Calculated properties

| formula | space group | system | theory | remark | result |
|---|---|---|---|---|---|
| In5N2Sb3 | Cm | - | optPBE-vdW | - | density of states within about 0.2 eV of the Fermi level 0.147 states/eV per atom |
| C₄H₁₀N₂O₄ | No. 19 | P = 4 GPa | PET-MAD-S 1.6+D3(BJ) (machine-learned potential) | - | lowest optical phonon at the zone centre (negative if imaginary) 49.18 cm⁻¹ |
| Eu₂CN₂Cl₂ | No. 12 | - | GGA-PBEsol | doubtful | hole mass (harmonic mean over directions) 4.931 m_e |
| ZrPd2NiSi4 | Pm | - | r2SCAN meta-GGA | - | lattice constant a 5.647 Å; lattice constant b 3.707 Å; lattice constant c 5.803 Å; density 6.630 g/cm³; mean distance to the nearest neighbour 2.397 Å; β of the conventional cell 101.6 ° |
| Hf2Ge | I4/mcm | -1.5% uniaxial strain along [110] | vdW-DF3-opt1 | - | energy relative to the unstrained cell 3.171 meV/atom; uniaxial stress, positive in tension -3.344 GPa |
| TiSe2 | Pbcn | - | GGA-PBEsol | - | density of states within about 0.4 eV of the Fermi level 0.444 states/eV per atom |
| SrCaMg₄O₆ | No. 12 | under biaxial strain of +1.5% in the (001) plane | AM05 | - | calculated band gap 3.22 eV |
| Ca₃YNP₂ | No. 71 | - | GGA-PBEsol | - | hole mass (harmonic mean over directions) 0.254 m_e |
| MnAg3 | Pm-3m | on the lattice of MnPt3 | SCAN+rVV10 | - | magnetic moment 1.08 μB per atom |
| SrCrSi₄O₁₀ | No. 130 | - | SevenNet-0 (machine-learned potential) | - | bulk modulus 80 GPa |
| NaHCl₂ | No. 58 | uniaxially strained by +4.5% along [010], zero transverse strain | HSE06 hybrid DFT | - | calculated smallest direct gap 6.739 eV; hole mass (harmonic mean over directions) 1.566 m_e; energy relative to the unstrained cell 3.146 meV/atom; uniaxial stress, positive in tension 1.040 GPa |
| C₁₃H₁₂N₂O₂ | No. 2 | under biaxial strain of +1.6% in the (001) plane | HSE06+D3 | - | calculated band gap 3.61 eV |